Computed values

When NaPdF3 (space group P-1) is calculated with r²SCAN, the bulk modulus is 51 GPa.

When CdZn2Te3 (space group Cc, no. 9) is calculated with r²SCAN, the lattice thermal conductivity along a at 300 K by the Boltzmann equation in r2SCAN is 6.24 W/(m K), the lattice thermal conductivity along b at 300 K by the Boltzmann equation in r2SCAN is 5.60 W/(m K), the lattice thermal conductivity along c at 300 K by the Boltzmann equation in r2SCAN is 6.03 W/(m K), the free path beyond which half of the heat is carried at 300 K by the Boltzmann equation in r2SCAN is 171.8 nm, the mean lattice thermal conductivity with one isotope of each element at 300 K by the Boltzmann equation in r2SCAN is 6.08 W/(m K) and the share of the heat-carrying phonons' scattering that is by four-phonon collisions at 300 K by the Boltzmann equation in r2SCAN is 16.8 %.

We ran an optimally tuned hybrid (PBE-based) on kyawthuite (BiSbO4) (space group C2/c) and found that its tuned share of exact exchange at short range is 23.3 % and its spread of the Wannier function that it's tuned on is 0.99 Å².

We ran r²SCAN on the (20-21) surface of ScRhGe (space group P-62m, no. 189) and found that its work function is 4.1 eV.

When the (010) surface of CClF3 (space group Cmc21, no. 36) is calculated with r²SCAN+rVV10, the surface energy is 0.1 J/m2.

When Cu2CdSiSeS3 (space group Pmn21, no. 31) (temperature: 600, bands: hse06, carriers: electrons, doping: 19) is calculated with strained cells' stresses (r²SCAN), the longitudinal modulus, as AMSET was given it is 116 GPa.

When Ag2ZnIn2S5 (space group Cm, no. 8) is calculated with r²SCAN+rVV10, the volume is 23 Å³/atom.

When Al5Sb3Te3 (space group Pmm2, no. 25) is calculated with r²SCAN+rVV10, the net moment is 0.0 μB/atom.